DFT results

Within rev-vdW-DF2, ordered Al0.25In0.75Br3 (C2, No. 5) (+0.8% biaxial strain in the (100) plane) is found to have a volume of 30.8 Å^3/atom.

C8H8O2Se2 (P-1, No. 2) (on the lattice of C8H8O2S2) was studied in DFT-r2SCAN, where its computed minimum direct band gap equals 1.289 eV.

Within r2SCAN+rVV10, HfSTe (P2/m, No. 10) is found to have a volume of 26.7 Å^3/atom.

WSi (P213) was studied in MACE-MPA-0 (machine-learned potential), where its K0 equals 239 GPa.